DFT results

transition-state theory on r2SCAN+rVV10 run on a-SiO2 slab with 4.1 surface OH per nm², reaction Ru(tmm)(CO)3 → Ru(tmm)(CO)2* + CO (Ru(tmm)(CO)3 = tricarbonyl(trimethylenemethane)ruthenium) at a full inhibitor layer of pivalic acid (bound by tBuCOOH + OH* → C5H9O2* + H2O; 2.8 per nm²), less one molecule per cell,, in-plane cell area 1.45 nm², pressure of the gas 10 Pa (remark: not checked against measurements; one patch of a glass that a learned potential made; the slab has a lower form; with estimated vibrations) finished: log10 of net reaction events per site per second at 150 °C, disregarding competing reactions = -16.1, log10 of net reaction events per site per second at 250 °C, disregarding competing reactions = -13.3, log10 of net reaction events per site per second at 350 °C, disregarding competing reactions = -11.5